{"formula": "YDy₂Cs₃S₆", "sg": "C2/m, no. 12", "xc": "HSE06", "remark": "4f levels left out", "calculated band-gap energy [eV]": 3.02}
{"formula": "Ba2Au4ZnSi3", "sg": "P-4m2", "xc": "r2SCAN", "absorption cross section per unit volume of a small sphere in water from 400 to 700 nm [μm²/μm³]": 20, "absorption cross section per unit volume of a small sphere in water from 700 to 1350 nm [μm²/μm³]": 6.7}
{"formula": "MoTiZrO₆", "sg": "Pc, no. 7", "xc": "r²SCAN+U", "n-type DOS effective mass [m_e]": 0.89, "effective density of states at the conduction band edge at 300 K [per cm³]": 2.1e+19, "energy separation to the next conduction band of the same spin [eV]": 0.41, "spin splitting between the conduction band edges [eV]": 0.72, "m_h* [m_e]": 2.4, "hole DOS mass m_dh [m_e]": 1.7}
{"formula": "C₁₂H₁₁BrO₄", "sg": "P1̄, no. 2", "xc": "r²SCAN+rVV10", "formation energy per atom [eV atom⁻¹]": -0.25}
{"formula": "K2SiH5F", "sg": "I4mm", "xc": "r2SCAN", "K 3p orbital occupancy per atom": 6.0, "centre of gravity of the occupied K 3p states with respect to the top of the valence band [eV]": -13.16, "Si 3p orbital occupancy per atom": 2.4, "centre of gravity of the occupied Si 3p states with respect to the top of the valence band [eV]": -4.02, "H 1s orbital occupancy per atom": 1.3, "centre of gravity of the occupied H 1s states with respect to the top of the valence band [eV]": -2.57}
{"formula": "CaAu2Ge2", "sg": "I4/mmm", "xc": "r2SCAN", "calculated E_g (with SOC) [eV]": 0.00}
{"formula": "AuPdCa₂As₂", "sg": "P6̄m2, no. 187", "xc": "r2SCAN", "zz component of the Ca electric-field-gradient tensor in its principal axis system [×10²¹ V/m²]": -0.08, "η of the EFG at Ca": 0.00, "Ca quadrupolar coupling magnitude [MHz]": 0.083, "highest ν_NQR(Ca) [MHz]": 0.018}
{"formula": "MoCr₁₄O₂₄", "sg": "P1̄, no. 2", "xc": "r²SCAN+U", "effective mass of holes at 5° to the a-axis [m_e]": 3.3, "hole effective mass m_h* at 6° from the b* axis [m_e]": 4.8}
{"formula": "CaLa2N", "sg": "R3m", "xc": "r²SCAN+rVV10", "bulk modulus [GPa]": 38}
{"formula": "LaPd8In2", "sg": "C2/m", "xc": "r2SCAN", "absorption cross section per unit volume of a small sphere in water from 400 to 700 nm [μm²/μm³]": 18, "absorption cross section per unit volume of a small sphere in water from 700 to 1350 nm [μm²/μm³]": 5.7}
{"formula": "CeRbCl₅", "sg": "C2/c, no. 15", "xc": "r²SCAN+rVV10", "formation energy per atom [eV atom⁻¹]": -2.29}
{"formula": "AlGaScY", "sg": "F4̄3m, no. 216", "xc": "r2SCAN", "average QTAIM charge of Y [e]": 1.35, "average QTAIM charge of Sc [e]": 1.34, "average QTAIM charge of Ga [e]": -1.39, "average QTAIM charge of Al [e]": -1.30}